Relaxed structures from a DFT study of Ga on Al's site near the interface of Al2O3 on GaN(0001)

They can include metastable forms and reference structures, such as a clean host or a free molecule. Learned potentials proposed many of the starting structures, and made any amorphous part.

A periodic cell (Al51Ga76H4N75O79, charge -1, net moment 1 μB), relaxed in r2SCAN:
285
Lattice="11.4785 0 0 -0.4415 11.47 0 -0.3313 -0.3754 23.6772" pbc="T T T"
N 3.456 0.901 0.009
N 5.627 3.243 0.009
N 7.892 5.497 0.049
N 8.77 2.451 0.108
N 2.541 4.013 0.115
N 10.979 4.796 0.099
N 6.996 8.549 0.143
N 0.818 10.122 0.1
N 6.56 0.171 0.22
N 0.36 1.698 0.199
N 4.771 6.258 0.186
N 3.92 9.36 0.159
N 1.703 7.072 0.251
N 10.083 7.839 0.267
N 9.183 10.88 0.269
Ga 5.188 1.488 0.684
Ga 2.182 2.198 0.717
Ga 7.389 3.737 0.676
Ga 8.324 0.724 0.831
Ga 10.5 3.023 0.751
Ga 4.335 4.467 0.764
Ga 1.237 5.256 0.797
Ga 9.608 6.013 0.782
Ga 6.58 6.75 0.766
Ga 3.504 7.578 0.806
Ga 0.368 8.371 0.832
Ga 5.685 9.819 0.79
Ga 2.589 10.636 0.751
Ga 10.978 11.36 0.814
Ga 8.713 9.077 0.868
N 5.206 1.45 2.674
N 2.128 2.211 2.687
N 10.519 2.986 2.711
N 7.417 3.737 2.678
N 4.324 4.496 2.726
N 1.241 5.277 2.742
N 9.631 6.028 2.74
N 6.547 6.794 2.729
N 5.664 9.861 2.74
N 2.564 10.632 2.717
N 8.304 0.697 2.764
N 3.453 7.572 2.75
N 0.37 8.343 2.769
N 8.742 9.098 2.796
N 10.965 11.391 2.752
Ga 3.451 0.947 3.344
Ga 5.66 3.224 3.333
Ga 7.86 5.509 3.348
Ga 6.524 0.188 3.354
Ga 0.366 1.715 3.359
Ga 8.745 2.491 3.356
Ga 2.561 3.99 3.357
Ga 10.956 4.762 3.377
Ga 4.778 6.283 3.35
Ga 1.689 7.056 3.386
Ga 10.075 7.812 3.379
Ga 6.971 8.578 3.386
Ga 3.889 9.364 3.363
Ga 0.813 10.126 3.394
Ga 9.191 10.891 3.389
N 6.525 0.191 5.306
N 3.433 0.951 5.303
N 0.355 1.711 5.316
N 8.749 2.481 5.315
N 5.651 3.236 5.295
N 2.547 3.999 5.316
N 10.95 4.762 5.331
N 7.858 5.528 5.302
N 4.767 6.301 5.306
N 1.673 7.055 5.335
N 10.069 7.819 5.329
N 6.971 8.599 5.332
N 3.876 9.368 5.315
N 0.793 10.121 5.339
N 9.19 10.893 5.338
Ga 8.292 0.695 5.948
Ga 5.195 1.458 5.943
Ga 7.415 3.75 5.941
Ga 4.321 4.512 5.922
Ga 6.538 6.806 5.938
Ga 3.441 7.58 5.943
Ga 5.641 9.88 5.949
Ga -0.081 -0.068 5.978
Ga 2.113 2.218 5.968
Ga 10.513 2.979 5.971
Ga 1.231 5.273 5.98
Ga 9.618 6.034 5.954
Ga 0.351 8.334 5.972
Ga 8.749 9.102 5.956
Ga 2.555 10.643 5.965
N -0.076 -0.07 7.933
N 8.286 0.69 7.898
N 5.175 1.465 7.891
N 2.099 2.224 7.926
N 10.515 2.975 7.93
N 7.414 3.755 7.889
N 4.309 4.527 7.867
N 1.216 5.276 7.948
N 9.606 6.033 7.901
N 6.54 6.826 7.882
N 3.428 7.59 7.89
N 0.344 8.329 7.922
N 8.758 9.105 7.902
N 5.628 9.895 7.896
N 2.537 10.649 7.913
Ga 6.509 0.214 8.547
Ga 8.735 2.47 8.531
Ga 5.634 3.251 8.494
Ga 2.566 4.001 8.549
Ga 7.842 5.542 8.548
Ga 4.768 6.316 8.483
Ga 6.972 8.628 8.5
Ga 3.86 9.378 8.535
Ga 9.186 10.897 8.543
Ga 3.418 0.955 8.579
Ga 0.351 1.7 8.61
Ga 10.906 4.77 8.576
Ga 1.676 7.072 8.558
Ga 10.059 7.802 8.559
Ga 0.79 10.102 8.585
N 5.626 3.273 10.416
N 4.774 6.339 10.404
N 6.973 8.678 10.43
N 6.481 0.255 10.495
N 3.384 0.96 10.533
N 8.732 2.474 10.468
N 2.586 4.011 10.513
N 10.873 4.773 10.548
N 7.808 5.547 10.505
N 1.688 7.058 10.529
N 10.049 7.771 10.503
N 3.838 9.392 10.478
N 0.79 10.052 10.54
N 9.196 10.907 10.48
N 0.346 1.687 10.599
Ga 7.382 3.739 11.048
Ga 1.214 5.262 11.029
Ga 8.757 9.127 11.049
Ga 10.465 2.962 11.132
Ga 4.371 4.575 11.064
Ga 6.507 6.88 11.064
Ga 3.473 7.598 11.084
Ga 5.621 9.929 11.058
Ga -0.088 -0.14 11.206
Ga 8.274 0.687 11.157
Ga 5.146 1.536 11.154
Ga 2.116 2.254 11.226
Ga 0.322 8.264 11.201
Ga 2.52 10.643 11.188
Ga 9.526 6.042 11.274
H 8.331 0.635 12.69
O 6.575 7.388 12.825
O 4.828 1.927 12.919
O 7.3 3.385 12.871
O 4.747 4.767 12.906
O 1.072 5.156 12.86
O 3.829 7.47 12.889
O 9.037 8.99 12.879
O 5.306 9.962 12.874
O -0.313 10.873 12.997
O 1.806 2.55 13.07
O 10.37 3.052 13.06
O 9.007 6.128 13.113
O 0.157 7.928 13.079
O 2.532 10.897 13.072
Al 5.581 3.305 13.735
Al 8.138 7.687 13.671
Al 0.454 3.707 13.798
Al 5.26 8.34 13.806
Al 8.708 2.895 13.862
Al 3.974 6.025 13.932
Al 10.543 9.366 13.911
Al 4.137 10.848 13.919
Al 0.794 6.515 14.017
Al 1.529 -0.186 14.246
Al 2.742 2.495 14.604
O 8.595 1.337 14.747
O -0.336 5.253 14.815
O 2.411 6.137 14.827
O 6.902 8.615 14.85
Al 9.28 5.724 14.919
O 5.453 0.44 15.011
O 4.08 3.631 15
O 5.058 6.833 15.033
O 4.152 9.371 14.952
O 0.58 9.752 15.012
O 0.32 0.876 15.114
O 9.458 7.578 15.111
O 9.371 10.247 15.142
O 2.929 0.826 15.23
O 6.588 2.96 15.236
O 8.941 3.993 15.174
Al 10.07 0.494 15.361
O 1.259 3.228 15.409
Al 6.957 1.146 15.595
O 7.462 5.899 15.695
Al 7.919 9.619 15.93
Al 6.44 7.302 16.124
Ga 0.696 8.412 16.238
Al 7.443 4.181 16.303
Al 4.423 0.81 16.5
O 7.212 11.08 16.546
Al -0.202 4.923 16.593
Al 2.422 6.367 16.593
Al 3.946 9.112 16.65
Al 0.552 1.914 16.656
Al 4.385 3.926 16.735
O 10.269 1.296 16.9
O 9.713 5.75 16.919
O 2.49 8.13 16.927
O 0.79 6.203 17.136
Al 9.463 7.521 17.064
O 7.857 8.268 17.106
O 6.084 1.4 17.204
O 3.787 2.357 17.279
O 5.228 8.008 17.338
O 10.68 8.811 17.324
O 5.942 4.471 17.399
O 3.887 10.716 17.419
O -0.152 3.435 17.522
O 3.313 5.16 17.473
O 8.483 3.751 17.776
Al 9.537 2.391 18.049
Al 7.06 0.317 18.096
O 1.454 1.398 18.136
Al 9.066 5.275 18.706
O 8.435 1.123 18.782
Al 3.353 2.366 18.991
O 9.628 7.077 18.951
Al 10.335 9.325 19.003
O 1.952 10.034 19.009
Al 5.102 7.623 19.072
Al 5.917 4.603 19.216
O 5.813 10.694 19.215
Al 1.547 0.058 19.319
O 8.707 10.068 19.336
Al 3.784 10.539 19.325
O -0.592 10.998 19.284
Al 0.314 3.375 19.39
O 2.137 3.661 19.358
Al 2.959 5.292 19.426
O 10.527 2.131 19.539
O 10.706 4.864 19.486
O 4.696 5.96 19.47
O 1.717 6.579 19.545
O 3.785 8.64 19.583
Al 9.843 0.431 19.66
O 3.393 0.739 19.693
O 4.831 3.261 19.698
O 7.553 5.14 19.732
Al -0.181 6.602 19.724
Al 1.932 8.397 19.7
Al 7.095 9.661 19.824
O 6.541 8.039 19.931
O 0.1 8.406 19.866
O 1.506 -0.127 21.277
O 0.562 3.559 21.33
O 3.077 5.109 21.343
O 3.881 10.602 21.319
O 9.333 0.589 21.407
O 6.746 2.065 21.376
O 10.824 6.303 21.513
O 1.939 8.641 21.536
Al 5.263 2.933 21.596
O 8.984 3.832 21.593
O 5.838 4.747 21.579
O 7.284 9.726 21.606
Al 3.178 0.503 21.695
O 3.457 2.326 21.652
Al 7.634 5.112 21.659
O 8.07 6.902 21.729
O 10.126 9.265 21.733
O 4.866 7.618 21.79
Al 8.375 2.106 21.889
Al 2.251 3.636 21.907
Al 10.637 4.508 21.867
Al 6.665 8.044 21.869
Al 3.636 8.962 21.947
Al 0.505 9.707 21.861
Al 4.514 5.878 21.997
Al 9.693 7.516 22.106
Al 8.803 10.442 22.123
H 6.256 -0.217 22.874
H 0.032 1.288 22.855
H 1.359 6.735 22.907

A periodic cell (Al51Ga76H4N75O79), relaxed in HSE06:
285
Lattice="11.4785 0 0 -0.4415 11.47 0 -0.3313 -0.3754 23.6772" pbc="T T T"
N 7.864 5.5 0.046
N 0.793 10.091 0.041
N 8.743 2.458 0.12
N 2.527 4.007 0.084
N 10.957 4.787 0.126
N 6.541 0.175 0.239
N 0.339 1.69 0.199
N 4.749 6.267 0.175
N 6.964 8.555 0.157
N 3.906 9.367 0.188
N 1.685 7.065 0.257
N 10.049 7.834 0.289
N 9.158 10.889 0.281
Ga 5.163 1.486 0.679
Ga 2.16 2.197 0.707
Ga 7.357 3.741 0.678
Ga 2.547 10.63 0.743
Ga 10.478 3.011 0.774
Ga 4.312 4.472 0.755
Ga 1.226 5.246 0.804
Ga 9.58 6.006 0.802
Ga 6.557 6.752 0.774
Ga 3.483 7.577 0.821
Ga 0.344 8.359 0.835
Ga 5.67 9.83 0.828
Ga 10.967 11.34 0.8
Ga 8.303 0.731 0.853
Ga 8.687 9.084 0.883
N 5.187 1.446 2.668
N 2.114 2.205 2.677
N 10.504 2.976 2.724
N 7.397 3.732 2.678
N 4.308 4.493 2.717
N 1.229 5.267 2.745
N 6.532 6.79 2.733
N 2.542 10.626 2.708
N 10.955 11.378 2.741
N 8.291 0.694 2.779
N 9.614 6.018 2.753
N 3.438 7.566 2.757
N 0.355 8.334 2.769
N 8.725 9.093 2.806
N 5.65 9.858 2.764
Ga 3.434 0.939 3.343
Ga 5.641 3.219 3.334
Ga 6.51 0.188 3.368
Ga 0.355 1.701 3.36
Ga 8.728 2.488 3.37
Ga 2.55 3.98 3.362
Ga 10.944 4.753 3.388
Ga 7.842 5.502 3.36
Ga 4.764 6.276 3.359
Ga 1.674 7.047 3.394
Ga 10.06 7.806 3.389
Ga 6.958 8.571 3.404
Ga 3.87 9.36 3.372
Ga 0.797 10.115 3.401
Ga 9.181 10.886 3.398
N 6.519 0.184 5.316
N 3.425 0.938 5.303
N 0.348 1.695 5.317
N 8.741 2.472 5.326
N 5.644 3.227 5.295
N 2.541 3.985 5.32
N 10.944 4.751 5.341
N 7.85 5.518 5.312
N 4.76 6.292 5.312
N 1.665 7.043 5.342
N 10.064 7.809 5.339
N 6.967 8.589 5.346
N 3.867 9.358 5.323
N 0.785 10.107 5.345
N 9.186 10.883 5.345
Ga 5.187 1.45 5.947
Ga 4.315 4.501 5.926
Ga 6.531 6.796 5.949
Ga 11.392 -0.082 5.99
Ga 8.289 0.683 5.959
Ga 2.105 2.203 5.973
Ga 10.51 2.965 5.977
Ga 7.407 3.74 5.95
Ga 1.226 5.261 5.987
Ga 9.612 6.025 5.964
Ga 3.433 7.568 5.951
Ga 0.346 8.322 5.985
Ga 8.746 9.093 5.971
Ga 5.635 9.871 5.956
Ga 2.546 10.631 5.973
N -0.074 -0.092 7.946
N 8.293 0.672 7.911
N 5.175 1.453 7.894
N 2.097 2.203 7.933
N 10.519 2.954 7.938
N 7.413 3.742 7.899
N 4.312 4.513 7.87
N 9.608 6.022 7.914
N 6.54 6.814 7.893
N 3.427 7.575 7.9
N 0.348 8.313 7.938
N 8.765 9.092 7.92
N 5.632 9.883 7.903
N 2.534 10.631 7.921
N 1.217 5.261 7.959
Ga 6.512 0.204 8.55
Ga 8.737 2.456 8.535
Ga 5.634 3.237 8.502
Ga 2.571 3.98 8.543
Ga 4.769 6.301 8.488
Ga 6.977 8.618 8.509
Ga 3.864 9.365 8.536
Ga 3.422 0.935 8.579
Ga 0.35 1.673 8.624
Ga 10.905 4.75 8.576
Ga 7.843 5.53 8.554
Ga 1.678 7.057 8.572
Ga 10.066 7.789 8.578
Ga 0.791 10.085 8.606
Ga 9.193 10.882 8.569
N 5.63 3.261 10.427
N 4.782 6.322 10.411
N 6.988 8.67 10.441
N 6.487 0.251 10.497
N 3.398 0.933 10.534
N 8.739 2.461 10.471
N 2.599 3.979 10.505
N 7.814 5.537 10.515
N 10.069 7.756 10.531
N 3.853 9.378 10.476
N 9.216 10.889 10.515
N 0.345 1.643 10.621
N 10.875 4.748 10.551
N 1.699 7.03 10.555
N 0.804 10.021 10.569
Ga 7.39 3.723 11.047
Ga 1.222 5.219 11.003
Ga 10.472 2.934 11.138
Ga 4.376 4.56 11.073
Ga 6.513 6.874 11.063
Ga 3.49 7.589 11.081
Ga 8.773 9.112 11.08
Ga 5.632 9.925 11.055
Ga 8.281 0.677 11.161
Ga 5.149 1.526 11.16
Ga 2.123 2.219 11.205
Ga 0.339 8.239 11.241
Ga 2.539 10.619 11.197
Ga 9.533 6.025 11.268
Ga -0.512 11.277 11.276
H 8.324 0.64 12.7
O 1.094 5.032 12.836
O 6.589 7.393 12.826
O 4.809 1.936 12.932
O 7.312 3.38 12.871
O 4.75 4.776 12.924
O 3.882 7.509 12.883
O 9.077 8.964 12.91
O 5.333 9.993 12.871
O 1.833 2.46 13.051
O 10.387 3.01 13.076
O 9.033 6.139 13.13
O 0.22 7.852 13.149
O -0.251 10.728 13.07
O 2.561 10.855 13.084
Al 5.597 3.306 13.742
Al 8.145 7.678 13.657
Al 0.498 3.595 13.788
Al 5.3 8.381 13.8
Al 8.716 2.906 13.882
Al 4.023 6.078 13.919
Al 0.831 6.382 13.935
Al 4.168 10.888 13.93
Al 10.568 9.216 14.042
Al 1.126 11.173 14.274
Al 2.821 2.412 14.545
O 8.644 1.333 14.745
O -0.297 5.242 14.824
O 2.42 6.207 14.765
O 6.971 8.622 14.846
Al 9.331 5.742 14.911
O 5.518 0.469 15.009
O 4.115 3.582 15.008
O 4.25 9.419 14.968
O 5.087 6.868 15.053
O 9.638 7.624 15.103
O 0.403 0.791 15.163
O 3.022 0.759 15.226
O 6.65 2.977 15.222
O 8.973 4.021 15.179
O 0.702 9.637 15.157
O 9.441 10.249 15.197
Al 10.132 0.503 15.36
O 1.333 3.152 15.365
Al 7.013 1.17 15.582
O 7.523 5.939 15.657
Al 7.97 9.635 15.934
Al 6.506 7.323 16.118
Al 7.464 4.219 16.29
Al 4.489 0.836 16.498
Al 2.411 6.469 16.522
O 7.255 11.088 16.545
Al 0.61 1.961 16.637
Al -0.175 5.042 16.626
Al 4.351 3.948 16.735
Al 4.084 9.149 16.657
O 10.317 1.423 16.841
O 0.749 6.445 16.934
O 2.619 8.187 16.87
Ga 0.977 9.156 16.883
O 9.722 5.82 16.96
Al 9.607 7.602 17.025
O 7.963 8.271 17.076
O 6.143 1.426 17.197
O 3.813 2.358 17.299
O 5.926 4.509 17.375
O 3.241 5.201 17.421
O 5.337 8.052 17.352
O -0.041 3.534 17.511
O 10.711 8.926 17.452
O 3.966 10.744 17.454
O 8.506 3.814 17.773
Al 9.566 2.454 18.025
Al 7.145 0.357 18.067
O 1.481 1.385 18.122
O 1.592 9.883 18.545
Al 9.063 5.35 18.7
O 8.49 1.181 18.751
Al 3.321 2.332 18.994
O 9.693 7.207 19.004
Al 5.074 7.678 19.067
Al 10.253 9.301 19.149
Al 1.518 -0.001 19.239
Al 5.896 4.64 19.201
O 5.89 10.797 19.244
O -0.64 11.014 19.343
Al 0.307 3.458 19.387
O 2.134 3.672 19.355
Al 2.933 5.316 19.379
O 4.654 6.011 19.423
O 3.751 8.804 19.444
O 8.666 10.124 19.379
Al 4.066 10.648 19.353
O 10.554 2.192 19.511
O 10.708 4.951 19.452
O 1.68 6.637 19.477
O 3.389 0.617 19.61
Al 9.847 0.501 19.686
O 4.812 3.281 19.682
O 7.538 5.199 19.712
Al 1.944 8.438 19.668
Al -0.195 6.657 19.81
O 6.491 8.103 19.95
Al 7.092 9.7 19.882
O 0.111 8.49 20.076
O 1.575 -0.264 21.159
O 0.538 3.622 21.315
O 3.053 5.13 21.306
O 3.966 10.624 21.324
O 9.308 0.631 21.419
O 6.732 2.102 21.359
O 5.808 4.778 21.543
O 2.031 8.657 21.481
O 3.409 2.29 21.558
Al 5.242 2.951 21.572
O 8.963 3.858 21.593
O 10.779 6.313 21.555
O 7.231 9.761 21.649
Al 3.166 0.462 21.685
Al 7.604 5.13 21.658
O 8.019 6.921 21.731
O 10.025 9.261 21.735
O 4.827 7.642 21.755
Al 0.475 9.601 21.771
Al 8.344 2.138 21.911
Al 2.236 3.644 21.871
Al 10.609 4.518 21.918
Al 6.629 8.068 21.896
Al 4.479 5.897 21.991
Al 3.661 9.006 22.008
Al 9.629 7.522 22.141
Al 8.76 10.476 22.14
H 6.246 -0.231 22.897
H -0.013 1.294 22.857
H 1.35 6.717 22.917
N 3.096 0.516 23.659
N 5.261 2.869 23.661

A periodic cell (Al51Ga76H4N75O79, charge -1, net moment 1 μB), relaxed in HSE06:
285
Lattice="11.4785 0 0 -0.4415 11.47 0 -0.3313 -0.3754 23.6772" pbc="T T T"
N 3.461 0.91 0.015
N 5.63 3.25 0.018
N 8.773 2.46 0.121
N 2.545 4.021 0.106
N 10.984 4.796 0.109
N 7.895 5.502 0.055
N 0.819 10.114 0.08
N 6.566 0.176 0.238
N 0.365 1.701 0.207
N 4.774 6.265 0.195
N 7.001 8.552 0.16
N 3.932 9.367 0.177
N 1.708 7.074 0.261
N 10.087 7.839 0.272
N 9.19 10.889 0.271
Ga 5.194 1.494 0.691
Ga 2.185 2.206 0.716
Ga 7.389 3.744 0.683
Ga 2.586 10.639 0.743
Ga 8.331 0.729 0.84
Ga 10.505 3.023 0.762
Ga 4.336 4.472 0.765
Ga 1.243 5.259 0.802
Ga 9.61 6.013 0.788
Ga 6.584 6.753 0.774
Ga 3.508 7.584 0.815
Ga 0.372 8.373 0.833
Ga 5.694 9.826 0.809
Ga 10.988 11.356 0.808
Ga 8.721 9.084 0.87
N 5.207 1.449 2.681
N 2.129 2.211 2.688
N 10.52 2.984 2.72
N 7.417 3.736 2.686
N 4.323 4.495 2.729
N 1.241 5.274 2.747
N 9.632 6.025 2.746
N 6.548 6.792 2.737
N 2.562 10.63 2.715
N 8.307 0.696 2.772
N 3.454 7.571 2.758
N 0.37 8.34 2.771
N 8.744 9.096 2.799
N 5.666 9.86 2.755
N 10.967 11.387 2.75
Ga 3.45 0.944 3.344
Ga 5.659 3.223 3.336
Ga 6.526 0.188 3.361
Ga 0.368 1.71 3.36
Ga 8.745 2.49 3.364
Ga 2.562 3.986 3.362
Ga 10.956 4.759 3.382
Ga 7.86 5.507 3.356
Ga 4.778 6.28 3.355
Ga 1.689 7.053 3.389
Ga 10.075 7.809 3.383
Ga 6.973 8.575 3.393
Ga 3.888 9.364 3.366
Ga 0.814 10.122 3.395
Ga 9.194 10.889 3.393
N 6.523 0.185 5.313
N 3.43 0.942 5.305
N 0.351 1.7 5.318
N 8.745 2.474 5.324
N 5.649 3.229 5.299
N 2.544 3.989 5.321
N 10.947 4.754 5.336
N 7.854 5.521 5.311
N 4.764 6.293 5.311
N 1.67 7.045 5.338
N 10.066 7.811 5.334
N 6.969 8.591 5.338
N 3.873 9.36 5.319
N 0.79 10.111 5.341
N 9.186 10.885 5.342
Ga 5.192 1.452 5.946
Ga 7.41 3.743 5.949
Ga 4.319 4.504 5.924
Ga 6.534 6.799 5.944
Ga 3.437 7.571 5.944
Ga -0.085 -0.079 5.98
Ga 8.289 0.687 5.955
Ga 2.109 2.206 5.969
Ga 10.511 2.97 5.974
Ga 1.227 5.264 5.982
Ga 9.614 6.026 5.959
Ga 0.348 8.324 5.974
Ga 8.745 9.094 5.961
Ga 5.639 9.874 5.952
Ga 2.551 10.633 5.966
N -0.085 -0.091 7.934
N 8.279 0.677 7.906
N 5.17 1.455 7.894
N 2.091 2.204 7.928
N 10.51 2.96 7.934
N 7.405 3.745 7.899
N 4.305 4.513 7.868
N 9.6 6.019 7.908
N 6.531 6.817 7.889
N 3.42 7.575 7.891
N 0.338 8.311 7.924
N 8.749 9.091 7.908
N 5.622 9.887 7.898
N 2.529 10.632 7.913
N 1.209 5.259 7.951
Ga 8.728 2.459 8.533
Ga 5.625 3.239 8.505
Ga 2.563 3.982 8.541
Ga 4.759 6.301 8.486
Ga 6.962 8.621 8.509
Ga 3.856 9.363 8.532
Ga 6.5 0.204 8.557
Ga 3.416 0.935 8.574
Ga 0.34 1.677 8.611
Ga 10.898 4.754 8.58
Ga 7.834 5.533 8.553
Ga 1.67 7.054 8.56
Ga 10.052 7.791 8.562
Ga 0.782 10.083 8.586
Ga 9.177 10.881 8.551
N 5.612 3.26 10.431
N 4.76 6.32 10.407
N 6.955 8.674 10.439
N 6.464 0.251 10.508
N 3.383 0.93 10.526
N 8.725 2.464 10.467
N 2.584 3.977 10.499
N 7.794 5.54 10.511
N 1.682 7.024 10.534
N 10.039 7.757 10.505
N 3.832 9.371 10.469
N 0.781 10.017 10.54
N 9.18 10.885 10.489
N 0.327 1.646 10.599
N 10.862 4.754 10.557
Ga 7.375 3.726 11.047
Ga 1.212 5.219 11.012
Ga 10.459 2.936 11.138
Ga 4.357 4.562 11.082
Ga 6.486 6.875 11.063
Ga 3.465 7.583 11.084
Ga 8.743 9.108 11.065
Ga 5.599 9.926 11.082
Ga 8.264 0.678 11.156
Ga 5.125 1.528 11.173
Ga 2.104 2.214 11.193
Ga 0.313 8.229 11.206
Ga 2.515 10.611 11.174
Ga -0.546 11.278 11.226
Ga 9.513 6.034 11.272
H 8.326 0.645 12.695
O 1.133 5.021 12.85
O 6.524 7.398 12.821
O 4.755 1.96 12.941
O 7.294 3.366 12.865
O 4.724 4.789 12.927
O 3.812 7.49 12.891
O 9.01 8.929 12.887
O 5.241 9.998 12.888
O 1.818 2.443 13.032
O -0.355 10.731 13
O 2.494 10.844 13.05
O 10.383 3.005 13.07
O 8.982 6.12 13.118
O 0.146 7.777 13.062
Al 5.579 3.317 13.75
Al 8.079 7.653 13.66
Al 0.503 3.582 13.792
Al 5.227 8.385 13.816
Al 8.702 2.889 13.877
Al 0.814 6.383 13.928
Al 3.958 6.07 13.95
Al 10.496 9.158 14.006
Al 4.072 10.911 13.983
Al 1.03 11.094 14.177
Al 2.841 2.378 14.509
O 8.644 1.323 14.749
O -0.301 5.23 14.817
O 2.363 6.254 14.829
O 6.923 8.619 14.846
Al 9.309 5.738 14.905
O 0.612 9.509 14.945
O 5.541 0.444 15.008
O 4.091 3.607 14.995
O 5.049 6.87 15.046
O 4.163 9.407 14.983
O 9.615 7.609 15.074
O 0.404 0.724 15.154
O 3.091 0.727 15.17
O 6.642 2.963 15.212
O 8.963 4.011 15.163
O 9.389 10.222 15.163
Al 10.12 0.462 15.354
O 1.334 3.089 15.353
Al 7.018 1.151 15.6
O 7.483 5.927 15.608
Al 7.936 9.618 15.942
Al 6.472 7.312 16.112
Al 7.456 4.21 16.274
Al 4.5 0.828 16.503
Al 0.612 1.903 16.643
Al -0.22 4.986 16.619
Al 2.322 6.52 16.609
O 7.246 11.076 16.569
Al 4.326 3.977 16.723
Al 4.004 9.134 16.68
O 10.32 1.352 16.849
Ga 0.932 9.528 16.775
O 9.678 5.794 16.908
Al 9.622 7.591 17.025
O 2.511 8.239 16.982
O 0.696 6.329 17.082
O 7.951 8.234 17.059
O 6.14 1.425 17.201
O 3.812 2.372 17.281
O 5.303 8.042 17.347
O 5.925 4.506 17.353
O 3.252 5.242 17.425
O 10.7 8.951 17.415
O -0.084 3.471 17.483
O 3.947 10.744 17.453
O 8.5 3.782 17.757
Al 9.566 2.42 18.014
Al 7.094 0.332 18.1
O 1.471 1.429 18.177
Al 9.076 5.326 18.683
O 8.478 1.147 18.752
Al 3.359 2.375 18.988
O 9.697 7.151 18.951
O 1.969 10.051 19.047
Al 5.133 7.644 19.072
Al 10.292 9.316 19.111
Al 5.927 4.619 19.176
O 5.831 10.753 19.249
Al 3.822 10.57 19.347
Al 1.548 0.078 19.356
Al 0.335 3.412 19.357
O 2.162 3.692 19.351
O 10.726 4.908 19.43
Al 2.973 5.322 19.392
O 4.711 5.978 19.432
O 8.69 10.111 19.409
O -0.594 11.009 19.352
O 10.546 2.171 19.51
O 1.726 6.608 19.523
O 3.819 8.668 19.581
Al 9.856 0.475 19.677
O 3.407 0.753 19.71
O 4.847 3.284 19.687
O 7.559 5.171 19.709
Al -0.155 6.633 19.723
Al 1.979 8.404 19.728
Al 7.078 9.71 19.88
O 6.552 8.079 19.953
O 0.137 8.455 19.961
O 1.529 -0.136 21.29
O 0.572 3.599 21.31
O 3.091 5.136 21.328
O 3.902 10.617 21.334
O 9.332 0.623 21.418
O 6.756 2.103 21.38
O 10.818 6.304 21.506
O 3.467 2.345 21.649
Al 5.269 2.96 21.588
O 8.992 3.852 21.594
O 5.844 4.77 21.581
O 1.988 8.633 21.554
Al 3.189 0.514 21.705
Al 7.636 5.123 21.653
O 8.068 6.91 21.734
O 10.099 9.263 21.732
O 7.262 9.752 21.653
O 4.878 7.627 21.798
Al 0.514 9.673 21.819
Al 8.375 2.133 21.907
Al 2.263 3.662 21.891
Al 10.645 4.518 21.883
Al 6.671 8.055 21.89
Al 4.519 5.891 22.008
Al 3.665 8.98 21.972
Al 9.69 7.514 22.113
Al 8.8 10.462 22.122
H 6.262 -0.222 22.895
H 0.034 1.29 22.865
H 1.371 6.739 22.92
